DFT results

| Crystal | System | Theory | Result |
|---|---|---|---|
| gas-phase reaction SiHCl2I + HI → SiHClI2 + HCl | - | ωB97X-D3(BJ) | activation entropy at 298 K and 1 bar (from separated reactants, singlet path) -144.5 J/(mol K); zero-point contribution to the activation enthalpy (from separated reactants, singlet path) 1.0 kJ/mol |
| θ-aluminum oxide | N incorporated on the O sublattice next to a vacant Al site, charge 0, spin 1, on the Al site with 4 O at a mean 1.77 Å and the O site with 3 Al at a mean 1.83 Å, about Cs symmetry, nucleus: N with 1 O at 1.27 Å and 1 Al at 2.30 Å, part of the defect and with the most spin | DD-PBE0 on HSE06 geometries | isotropic ¹⁴N hyperfine coupling a 35.6 MHz; axial ¹⁴N hyperfine coupling b (A∥ = a + 2b) -21.3 MHz; quadrupole coupling eQVzz/h of ¹⁴N 2.11 MHz; net spin on the atom (in its Voronoi cell) 1.434 electrons |